Computed values

the reaction AlH(CH3)2* + ScI3* → AlH(CH3)2I* + ScI2* on the Al/Sc-terminated Al3Sc(111) surface was studied in harmonic transition-state theory on rev-vdW-DF2 (remark: this method missed its lab check on barriers; the saddle is only one stage's, and another may be higher; DFT didn't follow the whole path), where its log10 of the forward rate constant in s⁻¹ (200 °C, per site at unit coverages) equals 2.9, its log10 of the forward rate constant in s⁻¹ (300 °C, per site at unit coverages) equals 4.8, its log10 of the forward rate constant in s⁻¹ (400 °C, per site at unit coverages) equals 5.9 and its log10 of the backward rate constant in s⁻¹ (300 °C, per site at unit coverages) equals 13.1.
Within r2SCAN+rVV10, oxygen-deficient m-Hf0.75Zr0.25O2, S.G. P21/c, 6.25% of the oxygen sublattice vacant without charge compensation (stress-free, one quasi-random Hf24Zr8O60 cell) is found to have a mean Born effective charge of Hf of 5.24 e, a mean Born effective charge of Zr of 4.30 e and a mean Born effective charge of O of -2.67 e.
Within PBE0-D3(BJ)/SMD//B3LYP-D4, Si–Ge bond scission in aqueous SiH2(GeH3)-GeH3, a molecular model of SiGe, by H2O with the aid of NH3 (3 further explicit waters, etchant at 1 mol/L, direct path with no adduct) (remark: this method missed its lab check) is found to have a Gibbs energy of the reactant complex relative to the separated reactants (25 °C) of 27.2 kJ/mol, a Gibbs energy of the first transition state relative to the separated reactants (Si-O forms, Si-Ge breaks and H transfer, 25 °C) of 74.2 kJ/mol, a Gibbs energy of the intermediate relative to the separated reactants (with the bond broken and a new group on the center, 25 °C) of 49.7 kJ/mol, a Gibbs energy of the second transition state relative to the separated reactants (H transfer, 25 °C) of 54.4 kJ/mol and a Gibbs energy of the product complex relative to the separated reactants (25 °C) of -18.5 kJ/mol.
a shorted capacitor of wurtzite GaN (0001) between Ti-ended TiN(111) electrodes (8 cation planes thick, rock-salt TiN strained to fit the film, abrupt single-domain model) was studied in r2SCAN+rVV10 (remark: not checked against measurements; the electrode is strained by up to 6.6%; carriers spilled into the film in r2SCAN+rVV10, so barriers and fields reflect a pinned band edge, not the interface), where its out-of-plane electric field in the film (negative if it opposes the polarization) equals 4.4 MV/cm.
a 2-atom Ru nanocluster on the CH3-capped Si(111) surface, one CH3 per top Si atom (unreacted with the surface) was studied in HSE06+D3(BJ)//r2SCAN+rVV10 (remark: the same calculation in r2SCAN+rVV10 missed its lab check; may include a change of the surface itself; a much lower form may have been missed; rests on an intact structure that is metastable against reacting with the surface; the flat form isn't level), where its energy of the heaped or upright form less the flat-lying form equals -0.08 eV.
Within transition-state theory on r2SCAN+rVV10, the etch step (*GeH)(*Si)2SiH + HF(g) → (*Si)2SiHF + *GeH2 (HF breaking the Si-Ge dimer bond) on Si0.5Ge0.5(100)-(2×1), with one H on each dimer atom (at the Si that starts bonded to H at 1.49, Si at 2.35, Si at 2.36 and Ge at 2.46 Å, whose 2.46 Å bond breaks, 1.22 nm² cell) (remark: this method missed its lab check on barriers; one random arrangement of the alloy) is found to have a log10 of the rate of crossing the barrier in s⁻¹ (from the gas at 1 Torr, per free site, 25 °C) of -16.6, a log10 of the rate of crossing the barrier in s⁻¹ (from the gas at 1 Torr, per free site, 250 °C) of -8.0, a log10 of the rate of crossing the barrier in s⁻¹ (from the gas at 1 Torr, per free site, 600 °C) of -3.3, a log10 of the rate constant of crossing the barrier in s⁻¹ (from the adsorbed state, 25 °C) of -10.6 and a log10 of the rate constant of crossing the barrier in s⁻¹ (from the adsorbed state, 250 °C) of -0.9.
Within BEEF-vdW on rescaled rev-vdW-DF2 geometries, one Ti-for-Si substitution 3.0 Å deep in NiSi2(111) with Si termination (remark: the same calculation in rev-vdW-DF2 missed its lab check on pure metals) is found to have a substitution energy (Ti taken from solid Ti, Si returned to solid Si) of -0.72 eV and a segregation energy (from the like site 4.6 Å deep, negative if this site is favored) of -0.21 eV.
Within rev-vdW-DF2, the reaction CH2CCO* → CH2C* + CO* on Rh(111) is found to have a C-C distance in the transition state (breaking bond) of 1.64 Å, a magnitude of the transition state's imaginary frequency (rigid slab) of 368 cm-1, a net Bader charge on the adsorbate in the transition state of -0.45 e and a zero-point correction to the forward barrier of -0.05 eV.
The reaction BH3(g) → BH2* + H* (dissociative adsorption; BH2 goes to the Sb atom and H to the Si atom) at the two atoms of one dimer (bare Si and bare Sb) on 2×1-reconstructed clean Si(001) (2.36 nm² cell) was studied in RPBE//r2SCAN+rVV10 (remark: r2SCAN+rVV10 missed its lab check on barriers; a higher saddle may lie on the way), where its transition-state energy (relative to the separated reactants) equals -0.23 eV.
An O atom (bonded to 3 In; 3.30 Å from the defect) at an O vacancy holding one H (charge +1; as H on metal; the missing O was bonded to 2 In and 1 Ga; nearest metals In at 2.0 Å, In at 2.1 Å, Ga at 2.8 Å, In at 3.1 Å and Ga at 3.2 Å) in amorphous indium gallium oxide with an atomic In:Ga ratio of 2:1 was studied in DFT (r2SCAN) (remark: such values missed their lab check; a learned potential made the glass; includes a lasting rearrangement of the glass), where its quadrupole coupling C_Q of ¹⁷O equals 6.40 MHz and its field-gradient asymmetry η equals 0.28.
Within r2SCAN ΔSCF on r2SCAN+rVV10 geometries, a C atom (bonded to 3 H and C; one of 3 alike) of intact adsorbed NEt3 on Ru(0001), with a quarter layer of O in hcp hollows (2×2) (coverage 0.99 per nm²) (remark: not checked against measurements; the hole is probably overscreened in this small cell) is found to have a core-level C 1s binding-energy shift (relative to C bonded to 3 H and C in gaseous NEt3, after adding the adsorbate-free surface's work function) of -0.19 eV and a final-state (screening) part of the C 1s shift (relative to C bonded to 3 H and C in gaseous NEt3, after adding the adsorbate-free surface's work function) of -1.40 eV.
Within B3LYP-D4/C-PCM, the third saddle point along the reaction path for Al–Sb bond rupture by HBr in water-solvated Al(OH)2(H2O)-SbH2 (cluster model for AlSb) (3 further explicit waters, etchant at 1 mol/L, its parts already together, a path on which the metal first binds the new group; at this point: H transfer) is found to have a Al-Sb distance (bond to the leaving group) of 4.386 Å and a magnitude of the imaginary frequency of 1225 cm-1.
Within r2SCAN with HSE06 band edges, a molybdenum interstitial (Mo_{i}) in B4 ZnO (in the growth that favours it most, with chemical potentials relative to the elements of -0.07 eV for Mo) (remark: a lower state may be missing; not checked against measurements) is found to have a formation energy with Fermi level at valence band top (charge +2) of 0.62 eV.
An O atom (bonded to 1 Ga and 3 Zn; 2.92 Å from the defect) at an O vacancy holding one H (charge +1; as H on metal; the missing O was bonded to 4 Zn; nearest metals Zn at 1.9 Å, Zn at 2.1 Å, Zn at 2.4 Å, Zn at 2.8 Å and Zn at 2.9 Å) in a-In–Ga–Zn–O with cation ratio In:Ga:Zn = 1:1:4 was studied in HSE06 on r2SCAN geometries (remark: such values missed their lab check; a learned potential made the glass), where its quadrupole coupling C_Q of ¹⁷O equals 2.35 MHz.
Within transition-state theory on HSE06-D3(BJ)//r2SCAN+rVV10, NH3 adsorbed on a full inhibitor layer of bis(dimethylamino)dimethylsilane (bound by SiMe2(NMe2)2 + H* → SiC4H12N* + C2H7N; 2.1 per nm²) on amorphous SiO2 with 4.1 OH per 100 Å² of surface (1.45 nm² cell, gas at 10 Pa) (remark: r2SCAN+rVV10 missed its lab check on layers' densities and losses; one patch of a glass that a learned potential made; the slab has a lower form) is found to have a log10 of the equilibrium fractional coverage by the intact molecule, ignoring reactions (250 °C) of -8.6.
As measured, SiC (4H, P63mc) has a defect level below the conduction band of 60 meV, or 0.06 eV (for P, donor, hexagonal site). As measured, SiC (6H, P63mc) has a defect level below the conduction band of 80 meV (for P, donor, shallowest level). Phosphorus on the carbon site (P_{C}) in 3C-SiC (F-43m, #216) was studied in DD-RSH-CAM + a hydrogenic model with r2SCAN's band mass (remark: this method missed its lab check), where its transition level above valence band (+1/0) equals 2.40 eV and its transition level below conduction band (+1/0) equals 0.04 eV.
The reaction O-H* + HfCl4 → O-HfCl3* + HCl at a full inhibitor layer of (dimethylamino)trimethylsilane (bound by SiMe3(NMe2) + H* → SiC3H9* + C2H7N; 3.0 per nm²), less one molecule per cell, on hydroxylated monoclinic ZrO2(-111), with 4.5 bridging OH per nm² (1.33 nm² cell, gas at 10 Pa) was studied in transition-state theory on r2SCAN+rVV10 (remark: not checked against measurements; with estimated vibrations), where its Arrhenius activation energy of the reaction from the adsorbed state (250 °C) equals 0.70 eV, its log10 of the prefactor of the reaction from the adsorbed state in s⁻¹ (250 °C) equals 13.1, its log10 of the rate constant of the reaction from the adsorbed state in s⁻¹ (250 °C) equals 6.3, its log10 of the reverse rate constant in s⁻¹ (250 °C) equals 8.1, its Arrhenius activation energy of desorption of the gaseous product (250 °C) equals 0.23 eV and its log10 of the prefactor of desorption of the gaseous product in s⁻¹ (250 °C) equals 15.2.
Within DFT (r2SCAN), the Cu_Al substitution at the CSL Σ9 (221)[1-10] symmetric tilt boundary in RuAl (CsCl structure) (most stable site, one solute atom per 0.80 nm²) is found to have a shortest Cu-Ru distance from the solute of 2.53 Å, a shortest Cu-Al distance from the solute of 2.62 Å, a Bader charge of the Cu solute of -0.03 e, a Hirshfeld magnetic moment of the Cu solute of 0.00 μB and a Voronoi volume of the Cu solute of 14.0 Å³.
Within B2GP-PLYP-D3(BJ)//ωB97X-D3(BJ), gaseous B(CF3)3 (name: tris(trifluoromethyl)borane) is found to have a vertical ionization energy of 13.51 eV.
The etch reaction Co(s) + 2 PF3(g) → Co(PF3)2(g) of bulk Co (P63/mmc) was studied in RPBE//r2SCAN+rVV10 (remark: only r2SCAN+rVV10 has a lab check's verdict), where its overall reaction energy per atom removed equals 1.79 eV.
A silicon interstitial (Si_{i}) in rhombohedral YOF (R-3m, #166) was studied in hybrid DFT (HSE06) (remark: the guest may have taken a host atom's site; this charge state isn't settled), where its distance from the Si atom to its nearest neighbour, O (charge +4) equals 1.63 Å.
Within rev-vdW-DF2, Pt in place of one Co atom 0.1 Å below the Co/Si-terminated CoSi(100) surface is found to have a height of Pt above the clean surface's top atoms of 0.14 Å, a displacement of Pt from the lattice site of 0.19 Å, a distance from Pt to the nearest Si of 2.40 Å, a distance from Pt to the nearest Co of 2.77 Å, a Bader charge of Pt of -1.24 e and a largest displacement of a host atom of 0.13 Å.
the aqueous oxidation of the Ge-Si bond of Ge(SiH3)(OH)2-SiH3 (a cluster model of SiGe) by HO2⁻ (no further explicit waters, etchant at 1 mol/L, multistep oxidation) was studied in ωB97M-V/SMD//B3LYP-D4 (remark: this method missed its lab check; the change with temperature is unreliable; with so few waters the separated reactants lie too high, so the etchant seems too reactive; ωB97M-V's barriers for Ge and SiGe are far above those from measured etch rates), where its Gibbs energy barrier at 80 °C (largest rise from the reactants or any minimum reached first) equals 36.0 kJ/mol and its log10 of the Eyring rate per bond in s⁻¹ (80 °C, 1 mol/L of etchant) equals 7.5.
A Si dangling bond (backed by three Si, a centre of the Pb family) near the interface of Si(001)/Si2N2O interface (0.8 Å into the Si from interface 1, total charge +1, reaction: among the atoms of Si-H + H in a bond of the channel, a step that breaks Si-H and forms Si-Si and H-H) was studied in HISS (remark: one path at one site in one model; a more direct path may be much lower; the H2 is bound to the site; the same calculation in HSE06 missed its lab check), where its forward barrier equals 1.31 eV and its reverse barrier equals 0.62 eV.
the reaction MoCl4(NH2)(g) + e⁻ → MoCl4⁺(g) + NH2(g) + 2e⁻ was studied in ωB97M-V//ωB97X-D3(BJ) (remark: not checked against measurements), where its thermochemical threshold energy at 0 K equals 11.01 eV.
the gas-phase dissociative ionization e⁻ + BCl(OMe) → B(OMe) + Cl⁺ + 2 e⁻ was studied in CCSD(T)//ωB97X-D3(BJ) (remark: not checked against measurements), where its thermochemical threshold energy at 0 K equals 15.92 eV.
Substitutional gold (Au_{Ge}) in diamond-cubic Ge (Fd-3m, #227) (net spin 0 μB at charge +1 and 1 μB at charge 0) was studied in hybrid DFT (HSE06) (remark: the spin is unsure; such values missed their lab check), where its relaxation energy (charge +1, from the geometry of charge 0) equals 0.05 eV, its Huang Rhys factor (charge +1, from the geometry of charge 0) equals 5.0, its effective phonon energy (charge +1, along the +1/0 configuration coordinate) equals 9 meV, its relaxation energy (charge 0, from the geometry of charge +1) equals 0.06 eV, its Huang Rhys factor (charge 0, from the geometry of charge +1) equals 6.8 and its effective phonon energy (charge 0, along the +1/0 configuration coordinate) equals 8 meV.
Within PBEsol on HSE06 geometries, the complex formed by a nitrogen vacancy defect and a hydrogen interstitial (Vac_{N}–H_{i}) in h-BN (P6_3/mmc, #194) (at the measured lattice, charge -1, spin 1/2, about Cs symmetry, nucleus: B with 3 N at 1.42 to 1.43 Å, 2.39 Å from the atom with the most spin) is found to have an isotropic ¹¹B hyperfine coupling a of 3.88 MHz, an axial ¹¹B hyperfine coupling b (A∥ = a + 2b) of 3.59 MHz, a quadrupole coupling eQVzz/h of ¹¹B of 3.35 MHz and a net spin on the atom (in its Voronoi cell) of 0.050 electrons.
Within scalar-relativistic r2SCAN, an isolated pair of neutral Ca and Cd atoms (lowest electronic state found, classical scattering by the repulsive part of the potential, Ca striking Cd at rest, by laboratory energy) (remark: not checked against measurements) is found to have a nuclear stopping cross section (at 136 eV) of 227 eV Å², a nuclear stopping cross section (at 407 eV) of 405 eV Å², a nuclear stopping cross section (at 1357 eV) of 726 eV Å² and a nuclear stopping cross section (at 4070 eV) of 1090 eV Å².
Within LAK on r2SCAN geometries, an O atom (bonded to 3 In and 1 Zn; 3.05 Å from the defect) at interstitial H (charge -1; as H on metal; nearest metals Zn at 1.7 Å, Zn at 1.7 Å, In at 3.0 Å, In at 3.2 Å and Ga at 3.3 Å) in a-In–Ga–Zn–O with cation ratio In:Ga:Zn = 3:1:2 (remark: such values missed their lab check; a learned potential made the glass; the structure isn't a minimum in HSE06; usually not the lowest form at this charge; includes a lasting rearrangement of the glass) is found to have a quadrupole coupling C_Q of ¹⁷O of 1.46 MHz.
an isolated pair of neutral Li and Pb atoms (lowest electronic state found, relative to the separate atoms) was studied in scalar-relativistic PBE0 (remark: not checked against measurements; lacks spin-orbit coupling, which matters here), where its interaction energy (2.2 Å apart) equals -0.957 eV.
Within one-shot HSE06 on r2SCAN+rVV10 orbitals and geometries, a free-standing (110) film of 6 cation layers cut from tetragonal (P42/nmc) HfO2 (indexed on a 3.6 × 3.6 × 5.2 Å cell, with 1 × (O added as a peroxide) on each face per 26 Å² cell) (remark: not checked against measurements; it may have no barrier to the lower form; only metastable; the k-mesh can miss a band edge) is found to have an ionisation energy (mean of both faces) of 8.31 eV, an electron affinity (mean of both faces) of 2.50 eV and a calculated band gap (counting any surface states) of 5.82 eV.